First-principles data

formula  system  method  remark  result
aqueous oxidation of the Ge-Ge bond of GeH3-GeH3 (a cluster model of germanium) by peracetic acid with HF  one-step oxidation mechanism, with 3 additional explicit waters, etchant as a preformed complex at 1 M  r2SCAN-D4/SMD//B3LYP-D4  this method missed its lab check; B3LYP-D4 and ωB97M-V disagree, so the saddle may be misplaced; ωB97M-V's barriers for Ge and SiGe are far above those from measured etch rates  Δ‡G at 25 °C (greatest increase from the reactants or any preceding local minimum) 95.7 kJ mol⁻¹; log10 of the reaction rate per bond in 1/s from the Eyring equation at 25 °C with the preassociated etchant complex at 1 M -4.0
aqueous cleavage of the Ge-O bond of Ge(GeH3)(OH)2-OGeH3 (a cluster model of germanium's native oxide) by HF with H3O⁺  3 extra explicit H2O, [preassociated etchant] = 1 M, associative alternative to the lowest-energy path found  r2SCAN-D4/SMD//B3LYP-D4  this method missed its lab check  Δ‡G at 25 °C (greatest increase from the reactants or any preceding local minimum) 22.6 kJ mol⁻¹
the aqueous cleavage of the Si-Si bond of SiF3-SiH(SiH3)2 (a cluster model of silicon) by OH⁻  3 further explicit waters, etchant at 1 mol/L, an alternative to the lowest path found, associative path  r2SCAN-D4/SMD//B3LYP-D4  this method missed its lab check; rough, as a constrained structure stands in for a saddle  Δ‡G at 25 °C (greatest increase from the reactants or any preceding local minimum) 49.5 kJ mol⁻¹
the aqueous cleavage of the Ti-O bond of Ti(OH)3-OTi(OH)3 (a cluster model of TiO2) by HF2⁻  no further explicit waters, etchant at 1 mol/L, a path on which the metal first binds the new group  LC-ωPBE-D3(BJ)/SMD//B3LYP-D4  this method missed its lab check; the metal has fewer neighbors than in many solids, so may react far more easily than its film; the metal may hold too few waters; with so few waters the barrier may be far off; ωB97M-V's barriers on metals are below measured ones; forms with a further bridge, which can be much lower, were left out  Δ‡G at 25 °C (greatest increase from the reactants or any preceding local minimum) 43.7 kJ mol⁻¹; log10(k$_{Eyring}$/s⁻¹) per bond at 25 °C with 1 mol/L etchant 5.1
Si–C bond breaking by HF$_2$⁻ ions in aqueous solution for Si(OH)$_3$–CH$_2$F, a cluster model of an unexposed or plasma-treated low-k dielectric film  3 added explicit waters, c(etchant) = 1 mol/L, along the associative path  PBE0-D3(BJ)/SMD//B3LYP-D4  this method missed its lab check; B3LYP-D4 and ωB97M-V disagree, so the saddle may be misplaced  Δ‡G at 25 °C (greatest increase from the reactants or any preceding local minimum) 138.8 kJ mol⁻¹; log10(k$_{Eyring}$/s⁻¹) per bond at 25 °C with 1 mol/L etchant -11.5
F⁻-induced Ge–O bond scission in the GeO model cluster Ge(OH)-OGeOH in water  3 added explicit waters, c(etchant) = 1 mol/L, along the associative path  ωB97M-V/C-PCM//B3LYP-D4  this method missed its lab check; counts from a minimum that may not be reached  free energy of activation ΔG$_{act}$ (25 °C, max. rise from reactants or any prior minimum, even off-path) 68.7 kJ mol⁻¹; log10(k$_{Eyring}$/s⁻¹) per bond at 25 °C with 1 mol/L etchant 0.8
cleavage of the Si–Ge bond by HF in water for the Si(OH)$_3$-Ge(SiH$_3$)$_3$ cluster model of SiGe  3 added explicit waters, c(etchant) = 1 mol/L, along the associative path  PBE0-D3(BJ)/SMD//B3LYP-D4  this method missed its lab check; ωB97M-V's barriers for Ge and SiGe are far above those from measured etch rates  Δ‡G at 25 °C (greatest increase from the reactants or any preceding local minimum) 56.8 kJ mol⁻¹; log10(k$_{Eyring}$/s⁻¹) per bond at 25 °C with 1 mol/L etchant 2.8
aqueous hydrolysis of [BF$_3$-F]⁻ at its B–F bond with the help of HF  1 M etchant, +3 explicit H2O, direct reaction, no adduct formed  PBE0-D3(BJ)/SMD//B3LYP-D4  this method missed its lab check  Δ‡G at 25 °C (greatest increase from the reactants or any preceding local minimum) 146.6 kJ mol⁻¹; log10(k$_{Eyring}$/s⁻¹) per bond at 25 °C with 1 mol/L etchant -12.9
the aqueous cleavage of the Ga-O bond of Ga(OH)2(H2O)-OIn(OH)2(H2O) (a cluster model of an oxide of In, Ga, Zn or Sn, such as IGZO or ITO) by HF2⁻  3 further explicit waters, etchant at 1 mol/L, a path on which the metal first binds the new group  ωB97M-V/C-PCM//B3LYP-D4  this method missed its lab check; rough, as its top isn't a saddle; the metal has fewer neighbors than in many solids, so may react far more easily than its film; the metal may hold too few waters; ωB97M-V's barriers on metals are below measured ones; forms with a further bridge, which can be much lower, were left out  Δ‡G at 25 °C (greatest increase from the reactants or any preceding local minimum) 32.4 kJ mol⁻¹; log10(k$_{Eyring}$/s⁻¹) per bond at 25 °C with 1 mol/L etchant 7.1
bond-breaking attack by two HF on the Si–O bond of the low-k SiOCH model cluster Si(CH$_3$)$_2$(OH)–OSi(OH)$_3$ in water  3 extra explicit H2O, [preassociated etchant] = 1 M, associative alternative to the lowest-energy path found  r2SCAN-D4/SMD//B3LYP-D4  this method missed its lab check  Δ‡G at 25 °C (greatest increase from the reactants or any preceding local minimum) 64.5 kJ mol⁻¹
aqueous cleavage of the Si-N bond of Si(SiH3)3-NHSiH3 (a cluster model of silicon-rich nitride) by acid hydrolysis with H3O⁺  3 added explicit waters, c(etchant) = 1 mol/L, along the associative path  r2SCAN-D4/SMD//B3LYP-D4  this method missed its lab check; rough, as its top isn't a saddle; ωB97M-V's Si-N barriers are far below those from measured etch rates  Δ‡G at 25 °C (greatest increase from the reactants or any preceding local minimum) 51.5 kJ mol⁻¹; log10(k$_{Eyring}$/s⁻¹) per bond at 25 °C with 1 mol/L etchant 3.8
NH$_4$⁺-assisted cleavage by F⁻ of the Si–N bond in a Si(CH$_3$)(OH)$_2$-NHSiH$_3$ cluster representing SiCN in water  with 3 extra water molecules treated explicitly, 1 mol L⁻¹ preassembled etchant, via an associative pathway  PBE0-D3(BJ)/SMD//B3LYP-D4  this method missed its lab check; ωB97M-V's Si-N barriers are far below those from measured etch rates  Δ‡G at 25 °C (greatest increase from the reactants or any preceding local minimum) 60.4 kJ mol⁻¹; log10 of the reaction rate per bond in 1/s from the Eyring equation at 25 °C with the preassociated etchant complex at 1 M 2.2
oxidation of the Ge–H bond in the SiGe cluster model Ge(SiH$_3$)$_3$–H by H$_2$SO$_5$ in aqueous solution  one-step oxidation mechanism, with 3 additional explicit waters, etchant as a preformed complex at 1 M  PBE0-D3(BJ)/SMD//B3LYP-D4  this method missed its lab check; B3LYP-D4 and ωB97M-V disagree, so the saddle may be misplaced; ωB97M-V's barriers for Ge and SiGe are far above those from measured etch rates  Δ‡G at 25 °C (greatest increase from the reactants or any preceding local minimum) 92.4 kJ mol⁻¹; log10 of the reaction rate per bond in 1/s from the Eyring equation at 25 °C with the preassociated etchant complex at 1 M -3.4
the aqueous cleavage of the B-O bond of B(OH)2-OSi(OH)3 (a cluster model of borosilicate glass) by acid hydrolysis with H3O⁺  6 further explicit waters, etchant at 1 mol/L, associative path  ωB97M-V/SMD//B3LYP-D4  this method missed its lab check; probably too high, as the hydronium must stay beside the bond  Δ‡G at 25 °C (greatest increase from the reactants or any preceding local minimum) 53.0 kJ mol⁻¹; log10(k$_{Eyring}$/s⁻¹) per bond at 25 °C with 1 mol/L etchant 3.5; log10 of the dilute-limit bimolecular TST rate constant per bond in M⁻¹ s⁻¹ at 25 °C 3.5
the aqueous cleavage of the Ta-O bond of TaO(OH)2-OTaO(OH)2 (a cluster model of Ta2O5) by HF2⁻  3 further explicit waters, etchant at 1 mol/L, an alternative to the lowest path found, a path on which the metal first binds the new group  PBE0-D3(BJ)/SMD//B3LYP-D4  this method missed its lab check; the metal has fewer neighbors than in many solids, so may react far more easily than its film; the metal may hold too few waters; ωB97M-V's barriers on metals are below measured ones; forms with a further bridge, which can be much lower, were left out  Δ‡G at 25 °C (greatest increase from the reactants or any preceding local minimum) 60.0 kJ mol⁻¹
wet HF etching of the Si–O bond in Si(CH$_3$)$_2$–O of the cyclic organosilicate low-k model Si(CH$_3$)$_2$O(SiH$_2$O)$_3$, aqueous  3 added explicit waters, c(etchant) = 1 mol/L, along the associative path  ωB97M-V/SMD//B3LYP-D4  this method missed its lab check  Δ‡G at 25 °C (greatest increase from the reactants or any preceding local minimum) 95.3 kJ mol⁻¹; log10(k$_{Eyring}$/s⁻¹) per bond at 25 °C with 1 mol/L etchant -3.9; log10 of the dilute-limit bimolecular TST rate constant per bond in M⁻¹ s⁻¹ at 25 °C -3.9
Si–Ge oxidation by HO$_2$⁻(aq) in SiGe modeled as the Si(OH)F$_2$-GeH$_3$ cluster  with 3 extra water molecules treated explicitly, 1 mol L⁻¹ etchant, oxidation via a multistep mechanism  LC-ωPBE-D3(BJ)/SMD//B3LYP-D4  this method missed its lab check; another of the molecules may react from a side branch more easily; rough, as its top isn't a saddle; ωB97M-V's barriers for Ge and SiGe are far above those from measured etch rates  Δ‡G at 25 °C (greatest increase from the reactants or any preceding local minimum) 50.1 kJ mol⁻¹; log10(k$_{Eyring}$/s⁻¹) per bond at 25 °C with 1 mol/L etchant 4.0